Computed values

crystal  space group  case  theory  result  lab value
In2AlAs3  Cm  -  optPBE-vdW  N(E) within ~0.2 eV of EF 0.404 states/eV per atom  -
Y₂CoRu₃P₄  C222, #21  -  r2SCAN  volume per atom 15.1 A^3/atom  -
L12 TiNi₃  Pm-3m, #221  -  MS-PBEl  ΔEf -0.47 eV/atom  TiNi3 (P63/mmc): formation enthalpy -140.16 kJ/mol (298 K)
Ta₂WNbC₄  Cmmm, #65  -  MACE-MPA-0 (machine-learned potential)  volume per atom 11.1 A^3/atom  -
TaW₂MoSi₈  Cmmm, #65  -  HSE06  volume per atom 13.6 A^3/atom  -
TiRh₂Ge₂  I4/mmm, #139  (001) biaxial strain, ε = +2%  PET-OMat-S (machine-learned potential)  wavenumber of the lowest-lying optical phonon at the Brillouin zone centre (negative if imaginary) 23.76 1/cm  -
AcHgO₆I  P312, #149  -  MACE-MPA-0 (machine-learned potential)  elastic stiffness constant C44 41.61 GPa; Hill-averaged Poisson ratio 0.350; isotropic aggregate VP 4.363 km s⁻¹; transverse wave speed cT in a polycrystalline solid 2.094 km s⁻¹; θD from elastic constants 277.4 K  -
RhIrCu4  P4/mmm  -  PBEsol  electrical resistivity at 300 K 12.6 micro-ohm cm  -
Zr₂Se  P6₃/mmc, #194  -  r2SCAN  unit cell dimension a 3.510 angstrom; c-axis length 12.34 angstrom; mass per unit volume 6.597 g/cm³; ⟨dNN⟩ 2.775 angstrom  -
In2Al2SbAs3  P-4m2  -  PBEsol  volume per atom 26.8 A^3/atom  -
HfTa2C3  Immm  -  r2SCAN  wavenumber of the lowest-lying optical phonon at the Brillouin zone centre (negative if imaginary) 121.6 1/cm  -
VPtS₃Te  P3m1, #156  -  r²SCAN+rVV10  unit cell dimension a 3.510 angstrom; c-axis length 11.80 angstrom; mass per unit volume 6.193 g/cm³; ⟨dNN⟩ 2.436 angstrom  -